DFT results

At the r²SCAN+rVV10 level, Sr2Au2Bi (space group Immm) shows an electronic DOS at the Fermi energy of 0.38 per eV per atom.

According to r²SCAN+rVV10, C10H24Ga2I6P2 (space group P-1, triclinic) has a H 1s-band center vs. VBM (occupied states) of -5.21 eV, an I 5p electron count per atom (filled states) of 5.3 and an I 5p-band center vs. VBM (occupied states) of -1.03 eV.

At the r²SCAN level, La3CO2 (space group Fddd) shows a ΔHf of -2.17 eV per atom.

According to r²SCAN, the Mo-Ni-Pt compound Mo2Ni5Pt5 (space group C2/m, monoclinic) has an electronic DOS at the Fermi energy of 0.85 per eV per atom.

According to r²SCAN+rVV10, Tl2NpBr6 (thallium neptunium bromide) (space group P-31m, trigonal) has a Br 4p electron count per atom (filled states) of 5.2 and a Br 4p-band center vs. VBM (occupied states) of -2.18 eV.

At the r²SCAN level, V3ZnC (vanadium zinc carbide) (space group Cmcm, orthorhombic) shows an electronic DOS at the Fermi energy of 0.63 per eV per atom.

At the r²SCAN level, Ni5Zn2Sb (space group I4/mmm) shows a ΔHf of -0.16 eV per atom.

According to r²SCAN, Ge1 Li2 S4 Zn1 (space group Pna2_1, orthorhombic) has a bulk elastic modulus of 46 GPa.

According to r²SCAN, the Y-Pt-Au compound Y6PtAu5 (space group Immm, orthorhombic) has a ΔHf of -0.98 eV per atom.

According to r²SCAN, Na4SnCl6 (sodium tin chloride) (space group Cmcm, orthorhombic) has a computed Eg of 3.92 eV.

At the r²SCAN+rVV10 level, In2HfI2Br4 (space group C2/m) shows a VB1–VB2 splitting of 0.25 eV.

According to r²SCAN, the Rh-Pd-Au compound RhPd4Au (space group C2/m, monoclinic) has a Rh spin moment magnitude (with SOC) of 1.23 μ_B, a Pd spin moment magnitude (with SOC) of 0.37 μ_B and a total spin magnetic moment with spin-orbit coupling of 2.69 μB per formula unit.

At the HSE level, CsScSn2F8 (space group P-1) shows a computed Eg^dir of 4.35 eV, a computed band gap in the presence of spin-orbit coupling of 4.05 eV and a computed direct gap Eg,dir with spin-orbit coupling included of 4.32 eV.

At the r²SCAN level, hambergite (Be2(BO3)(OH)) shows a bulk elastic modulus of 80 GPa.

According to r²SCAN, TiPdGe (titanium palladium germanide) (space group P6_3mc, hexagonal) has a ΔHf of -0.66 eV per atom.

At the r²SCAN level, Li2Ba3TaO6 (lithium barium tantalum oxide) (space group P-3m1, trigonal) shows an interband ε2 at 3 eV of 0.62 and an interband ε2 at 5 eV of 1.8.

According to r²SCAN, the Sr-Ir-In-Sn compound Sr2Ir4InSn3 (space group P-4m2, tetragonal) has a strontium electric field gradient (Vzz) of 2.06 ×10²¹ V/m², an EFG asymmetry parameter η at the Sr site of 0.08, a magnitude of CQ(Sr) of 15.2 MHz, a highest Sr NQR frequency of 2.54 MHz, an indium electric field gradient (Vzz) of -2.08 ×10²¹ V/m² and an EFG asymmetry parameter η at the In site of 0.00.

According to r²SCAN+rVV10, KNa2AcBr6 (potassium sodium actinium bromide) (space group R3, rhombohedral) has a Na–Br nearest-neighbor distance of 2.89 Å, an Ac–Br nearest-neighbor distance of 3.04 Å and a K–Br nearest-neighbor distance of 3.19 Å.

According to r²SCAN, As1 Li6 P1 (space group P-6m2, hexagonal) has a mh* (ab plane) of 0.69 m_e and a c-axis hole effective mass of 2.8 m_e.

At the r²SCAN level, La2Au4SnSb (lanthanum gold tin antimonide) (space group P-3m1, trigonal) shows a C11 of 118 GPa, a C12 of 87.8 GPa, a C13 of 63.8 GPa, a C33 of 107 GPa, a C44 of 32.2 GPa and a C14 of -2.7 GPa.

According to r²SCAN, the Ni-Ag-Ga compound Ni2AgGa2 (space group P4/mbm, tetragonal) has a nickel electric field gradient (Vzz) of -2.04 ×10²¹ V/m², an EFG asymmetry parameter η at the Ni site of 0.90, a magnitude of CQ(Ni) of 7.97 MHz, a highest Ni NQR frequency of 4.50 MHz, a silver electric field gradient (Vzz) of 0.99 ×10²¹ V/m² and an EFG asymmetry parameter η at the Ag site of 0.00.

At the r²SCAN+rVV10 level, the Ba-Rh-Cu-Zn compound Ba4RhCuZn2 (space group P-6m2, hexagonal) shows a C11 of 38.7 GPa, a C12 of 23.4 GPa, a C13 of 7.5 GPa, a C33 of 25.0 GPa and a C44 of 2.4 GPa.

According to r²SCAN, YVFe10Co (space group Imm2) has an electronic DOS at the Fermi energy of 0.47 per eV per atom.

According to r²SCAN, the Nb-Mo-Zn compound Nb14MoZn (space group P4/mmm, tetragonal) has a volume per atom of 17.7 A^3/atom.